{"formula": "ScTaRu2", "sg": "Fm-3m", "case": "(110)-oriented surface, film 11.1 angstroms in thickness", "xc": "r²SCAN+SOC", "total density of states (TDOS) at E_F [states/eV per atom]": 0.715}
{"formula": "TaS2", "sg": "R-3m", "case": "sheet, 2 layers", "xc": "LDA (VWN)", "total density of states (TDOS) at E_F [states/eV per atom]": 0.492}
{"formula": "α-MoSi2", "sg": "I4/mmm", "xc": "PBE", "total density of states (TDOS) at E_F [states/eV per atom]": 0.082}
{"formula": "δ′-Ti2N", "xc": "PBEsol", "total density of states (TDOS) at E_F [states/eV per atom]": 0.403}
{"formula": "Ag", "sg": "Fm-3m", "xc": "r2SCAN", "total density of states (TDOS) at E_F [states/eV per atom]": 0.253, "average electron speed at the Fermi level [10⁵ m/s]": 14.97}
{"formula": "Si2CGe", "sg": "R3m", "case": "(11-20)-oriented surface, film 5.0 angstroms in thickness", "xc": "PBEsol", "remark": "doubtful: the cells may differ in a second way, such as a distortion that only some of them made, so their differences needn't come from the stated change", "total density of states (TDOS) at E_F [states/eV per atom]": 0.307}
{"formula": "FeNbSe4", "sg": "Cm", "case": "two-dimensional structure, 2-layer", "xc": "r²SCAN+rVV10", "remark": "doubtful", "total density of states (TDOS) at E_F [states/eV per atom]": 0.234}
{"formula": "D019 Mg3Cd", "case": "(0001)-oriented surface, film 7.6 angstroms in thickness", "xc": "PBEsol", "remark": "doubtful", "total density of states (TDOS) at E_F [states/eV per atom]": 0.354}
{"formula": "YCl", "sg": "R-3m", "case": "two-dimensional structure, 2-layer", "xc": "PBE+D3(BJ)", "total density of states (TDOS) at E_F [states/eV per atom]": 2.061}
{"formula": "CaZrSi2", "case": "thin film exposing the (010) face, thickness ≈ 8 Å, indices referred to the ordered cell, La substituted for the outermost Ca", "xc": "revPBE", "remark": "doubtful", "total density of states (TDOS) at E_F [states/eV per atom]": 0.872}
{"formula": "Ni", "sg": "Fm-3m", "case": "(001) surface, 10.6 Å film", "xc": "LDA", "remark": "doubtful", "total density of states (TDOS) at E_F [states/eV per atom]": 1.850}
{"formula": "ZrTiSe4", "sg": "P2/m", "case": "two-dimensional structure, 1L", "xc": "PBE+D3(BJ)", "total density of states (TDOS) at E_F [states/eV per atom]": 0.167}
{"formula": "Ti2NiSn", "sg": "Ama2", "xc": "PW91", "total density of states (TDOS) at E_F [states/eV per atom]": 0.911}
{"formula": "MgTiAgTl", "case": "thin film exposing the (110) face, roughly 10 Å in thickness, outermost Tl sites occupied by Pb", "xc": "r2SCAN", "remark": "doubtful", "total density of states (TDOS) at E_F [states/eV per atom]": 0.632}
{"formula": "ScNbC2", "sg": "R-3m", "case": "(11-20)-oriented surface, film 9.6 angstroms in thickness", "xc": "PBE", "total density of states (TDOS) at E_F [states/eV per atom]": 0.220}
{"formula": "B27 TiSi", "case": "(010)-oriented surface, film 9.1 angstroms in thickness", "xc": "PBE", "total density of states (TDOS) at E_F [states/eV per atom]": 0.442}